Calculations on the reaction Al(N(CH3)2)2(CH3)* → Al(N(CH3)2)(CH3)* + N(CH3)2* on Al-terminated Al3Ti(110) precovered with 8.6 C per nm² (in-plane cell area 1.4 nm²) with harmonic transition-state theory on r²SCAN+rVV10//rev-vdW-DF2 (remark: the same calculation in rev-vdW-DF2 missed its lab check on clean surfaces' barriers; the layer has a lower arrangement that the search missed; the surface itself rearranges; counts from the reactant's rearranged layer; may include a further rebuilding of the surface; any barrier to entering the layer is left out) yield a common logarithm of the reaction probability per surface collision from the gas phase at 300 °C, layer blocking not included of 0.0.

Calculations on the etch step CH3Cl(g) → CH3 (on 1 Si) + Cl (on 1 Si) (CH3Cl breaking its C-Cl bond) on clean Si(111)-(2×2) adatom–rest-atom surface (surface area of 1.54 nm² per cell) with r²SCAN+rVV10 yield a Cl-C separation at the saddle point (bond broken in the reaction) of 2.10 angstrom and a lower bound on the imaginary frequency of the transition state of 398 cm-1.

Calculations on the gas-phase proton-transfer reaction W(CH3)6 + HI → W(CH3)5I + CH4 with r²SCAN-D4//ωB97X-D3(BJ) (remark: the same calculation in ωB97M-V missed its lab check on activation energies) yield a ΔH‡(298 K) relative to separated reactants on the singlet surface of 32.5 kJ/mol.

With r²SCAN ΔSCF on HSE06 geometries, we obtain for an O atom (bonded to 1 Si at 1.60 Å and 1 P at 1.61 Å with an angle of 146°; bonded to the added P; 2.9 Å into the amorphous SiO2 from the interface) at a Si dangling bond (backed by three O) with P in place of the Si (charge 0; 4.3 Å into the amorphous SiO2 from the interface) in a stack of SiO2/Si(110) interface (remark: atoms' shifts narrowly missed their lab check; one small model of the interface) an EB − ⟨EB⟩ for O 1s (average taken inside the amorphous SiO2 without the defect) of -0.07 eV.

With r²SCAN+rVV10, we obtain for the reaction Si-Si + NH3 → Si-NH2 + H-Si of one molecule with one Si-Si bond in silicon-rich hydrogenated amorphous silicon nitride (SiN:H) with 13% H (modelled as Si52N56H16) (at one 2.37 Å bond picked as typical, with the attacked Si bonded to 2 N and 2 Si, and the leaving Si to 1 H, 2 N and 1 Si at angles of 100°, 114° and 119° to the bond, in the product) (remark: the glass is a bond-switching model; other bonds change too) a QTAIM charge of the attacked Si center of 2.01 e, a net Bader charge on the departing Si of 2.85 e, a Bader charge of the nitrogen from the molecule of -1.76 e and a q_Bader(transferred H) of -0.68 e.

Calculations on the Au interstitial (Au(i)) in orthorhombic SrBi2Ta2O9 (Cmc21) (best-case growth conditions for incorporation, μ_Au = 0 eV with the elemental standard state as zero) with r²SCAN with HSE06 band edges (remark: a lower state may be missing; not checked against measurements) yield a formation energy (charge +4, Fermi level at VBM) of -3.48 eV, a formation energy (charge +3, Fermi level at VBM) of -2.67 eV, a formation energy (charge +2, Fermi level at VBM) of -0.58 eV, a formation energy (charge +1, Fermi level at VBM) of 0.71 eV, a formation energy (charge 0, Fermi level at VBM) of 4.36 eV and a formation energy (charge -1, Fermi level at VBM) of 7.06 eV.

Calculations on a surface Ni atom (bonded to H and 5 Si, and to Si of the adsorbate; 0.2 Å above the adsorbate-free surface's top heavy atom) beside intact adsorbed SiH2(NEt2)2 on clean NiSi(010) surface (indexed in Pnma with b as the shortest axis) (θ = 0.44 nm⁻²) with r²SCAN ΔSCF on r²SCAN+rVV10 geometries (remark: its lab check passed, but had no case like this; the thin slab distorts; the surface is metastable, as it has a lower form) yield a Ni 2p3/2 binding energy shift relative to the substrate peak of -0.54 eV, an initial-state term of ΔEB(Ni 2p3/2) relative to the substrate line of -0.34 eV and a screening component of the substrate-referenced nickel 2p3/2 binding-energy shift of -0.20 eV.

Calculations on wurtzite AlN alloyed with Zn and Zr at 16.7% and 16.7% of the cation sites, respectively (film orientation (0001), biaxial strain +2%, one Al32Zn8Zr8N48 SQS, switching path: uniform, via layered hexagonal) with DFT-LDA (remark: not checked against measurements) yield a polarization switching barrier of 170.0 meV per formula unit, an energy offset of the reversed-polarization state from the starting state, without dopant migration of -7.4 meV per formula unit and a ferroelectric polarization Ps along c, half of the total reversal 2P_s of 106.5 μC cm⁻².

With optB88-vdW//rev-vdW-DF2, we obtain for the reaction AlCpI2* → AlI2* + (Cp)* on Al/Cu-terminated η2-CuAl(001) (axes b < c < a) (remark: the same calculation in rev-vdW-DF2 missed its lab check; an adsorbate's ring lies on the surface, and has nearly left its metal) an activation energy from the adsorbed reactant of 1.06 eV.

With r²SCAN on HSE06 geometries, we obtain for the La–Sc complex (LaZr–ScHf) in ordered Hf0.5Zr0.5O2 (Pc) (polar orthorhombic phase, Hf and Zr in alternate (001) planes, charge -1, spin 1/2, about C1 symmetry, nucleus: Sc with 7 O at 2.03 to 2.40 Å, part of the defect, 2.09 Å from the atom with the most spin) (remark: this charge is never the stable one) a Voronoi atomic spin population ρ of -0.009 electrons.

With ωB97M-V/SMD//B3LYP-D4, we obtain for the first transition state in the aqueous cleavage of the Si-C bond of Si(OH)3-C6H5 (a cluster model of a low-k film, as made or after a plasma) by F⁻ (3 further explicit waters, etchant at 1 mol/L, associative path; at this point: Si-F forms) a Wiberg bond order between the central Si and the leaving C of 0.73, an IAO net charge q(Si) of the central atom of 1.81 e, a partial charge on the leaving carbon from intrinsic atomic orbital analysis of -0.43 e and a WBI(Si–F, forming) of 0.19.

With optB88-vdW//rev-vdW-DF2, we obtain for AlClI2 on Al-terminated D0₂₃-ZrAl3(110) (remark: the same calculation in rev-vdW-DF2 missed its lab check; some starts fell apart, so it may be short-lived) an adsorbate binding energy (negative = attractive) of -2.47 eV and a formation energy referenced to solid Al and gas-phase HCl, HI and H2 of -5.52 eV.